Calculated properties

Formula; Space group; System; Method; Result
AgY6Zn; #187; -; DFT (r2SCAN); mean density of states in a window of roughly ±0.2 eV centred on EF 0.956 states/eV per atom
Cu3Au-type NaPb3; -; -; DFT (PBE); "mean density of states in a window of roughly ±0.2 eV centred on EF 0.530 states/eV per atom; Hill shear modulus 11.67 GPa; polycrystalline Young's modulus (Hill) 31.35 GPa; stiffness matrix element C11 44.05 GPa; stiffness matrix element C12 27.93 GPa; stiffness matrix element C44 14.96 GPa"
barium iron tantalate (Ba2FeTaO6); #123; under +1.5% shear between [001] and [110]; LDA+U; "mean density of states in a window of roughly ±0.2 eV centred on EF 0.045 states/eV per atom; near-EF spin polarization 27.64 %; largest single-site spin moment (m_max) 4.138 μ_B"
CaCu5-type lanthanum pentanickel; #191; -; DFT (PBEsol); "mean density of states in a window of roughly ±0.2 eV centred on EF 1.124 states/eV per atom; near-EF spin polarization -21.79 %; largest single-site spin moment (m_max) 0.281 μ_B"
iron(II) chromate (FeCrO4); -; nanosheet, uniaxial strain of -3% in the sheet plane, transverse to the shortest primitive vector; DFT (PBE); "mean density of states in a window of roughly ±0.2 eV centred on EF 0.916 states/eV per atom; near-EF spin polarization -10.68 %; largest single-site spin moment (m_max) 2.068 μ_B; strain energy 5.616 meV atom⁻¹; uniaxial membrane stress (negative in compression) -3.082 N/m"
Ag3Fe; Fm-3m; -; AM05; "mean density of states in a window of roughly ±0.2 eV centred on EF 0.752 states/eV per atom; average electron speed at the Fermi level 3.768 10⁵ m/s; near-EF spin polarization -62.34 %; largest single-site spin moment (m_max) 3.009 μ_B"
NbSSe; #164; -; DFT (PBE); mean density of states in a window of roughly ±0.2 eV centred on EF 0.898 states/eV per atom
In3Ni2Pd; #65; biaxially strained by +3% in the (001) plane, cell otherwise fixed; DFT (PBEsol); "mean density of states in a window of roughly ±0.2 eV centred on EF 0.548 states/eV per atom; strain energy 26.14 meV atom⁻¹; average in-plane stress (tensile positive) 7.162 GPa"
ε-Hf3N2; -; +2% [0001] uniaxial strain, lateral dimensions fixed; DFT (PBE); "mean density of states in a window of roughly ±0.2 eV centred on EF 0.328 states/eV per atom; strain energy 6.527 meV atom⁻¹; stress along the uniaxial loading direction (positive for tension) 7.390 GPa"
platinum silicide (PtSi); #221; cell parameters taken from CoSi; DFT (PBEsol); "mean density of states in a window of roughly ±0.2 eV centred on EF 0.221 states/eV per atom; average electron speed at the Fermi level 11.81 10⁵ m/s"
Cd2MoC2; Imm2; -; DFT (PBE); mean density of states in a window of roughly ±0.2 eV centred on EF 0.267 states/eV per atom
NiAs-type aluminum arsenide; #194; -; PBEsol+D3(BJ); "mean density of states in a window of roughly ±0.2 eV centred on EF 0.188 states/eV per atom; average electron speed at the Fermi level 6.831 10⁵ m/s; energy difference ΔE with respect to the zincblende phase 91.80 meV atom⁻¹"
TiPd5; F-43m; -; DFT (PBEsol); mean density of states in a window of roughly ±0.2 eV centred on EF 0.732 states/eV per atom
CoPd2NiGe4; Pm; -1.5% biaxial strain in the (001) plane; DFT (PBEsol); "mean density of states in a window of roughly ±0.2 eV centred on EF 0.305 states/eV per atom; strain energy 4.714 meV atom⁻¹; average in-plane stress (tensile positive) -3.526 GPa"
VS2; P-3m1; -; LDA+SOC; "mean density of states in a window of roughly ±0.2 eV centred on EF 0.684 states/eV per atom; average electron speed at the Fermi level 3.443 10⁵ m/s"
Pd3Sn; #59; -; revPBE; mean density of states in a window of roughly ±0.2 eV centred on EF 0.376 states/eV per atom
CoCu3; #65; -; BLYP; "mean density of states in a window of roughly ±0.2 eV centred on EF 0.669 states/eV per atom; average electron speed at the Fermi level 3.504 10⁵ m/s; near-EF spin polarization -49.93 %; largest single-site spin moment (m_max) 1.325 μ_B"
Al2CoRu; #123; +3% [001] uniaxial strain, lateral dimensions fixed; DFT (PBE); "mean density of states in a window of roughly ±0.2 eV centred on EF 0.565 states/eV per atom; average electron speed at the Fermi level 3.902 10⁵ m/s; strain energy 10.45 meV atom⁻¹; stress along the uniaxial loading direction (positive for tension) 8.583 GPa"
Ag2Cu3InSn2; Pm; -; DFT (r2SCAN); mean density of states in a window of roughly ±0.2 eV centred on EF 0.325 states/eV per atom
AlCd7; #123; -; RPBE; mean density of states in a window of roughly ±0.2 eV centred on EF 0.347 states/eV per atom
PdPtSi4; #166; -; MS2; mean density of states in a window of roughly ±0.2 eV centred on EF 0.441 states/eV per atom
MoTe4Ti; #187; +2.4% (0001) biaxial strain; r2SCAN+SOC; mean density of states in a window of roughly ±0.2 eV centred on EF 0.263 states/eV per atom
lanthanum monoselenide (LaSe); #225; cell parameters taken from LaS; DFT (PBEsol); "mean density of states in a window of roughly ±0.2 eV centred on EF 0.550 states/eV per atom; average electron speed at the Fermi level 7.279 10⁵ m/s"
CuRh; #221; -; DFT (PBE); "mean density of states in a window of roughly ±0.2 eV centred on EF 1.272 states/eV per atom; average electron speed at the Fermi level 3.297 10⁵ m/s; near-EF spin polarization -23.22 %; largest single-site spin moment (m_max) 0.695 μ_B"